Simulation summary

1. isolated neutral Li–K atom pair, lowest electronic state found, relative to the separate atoms: scalar-relativistic CCSD(T) (remark: not checked against measurements) energy relative to the separated atoms at R = 0.25 Å 953.5 eV, energy relative to the separated atoms at R = 0.3 Å 657.3 eV, energy relative to the separated atoms at R = 0.35 Å 463.9 eV, energy relative to the separated atoms at R = 0.4 Å 335.0 eV, energy relative to the separated atoms at R = 0.45 Å 248.0 eV, energy relative to the separated atoms at R = 0.5 Å 188.4 eV
2. W2C (space group P-31m), Si on C's site, the lowest of the inequivalent sites, rich limits set by the pure elements or spontaneous vacancies, ignoring other compounds: r2SCAN meta-GGA (remark: not checked against measurements) Si impurity formation energy in the W-rich limit, referenced to bulk Si 3.34 eV, Si impurity formation energy in the C-rich limit, referenced to bulk Si 3.42 eV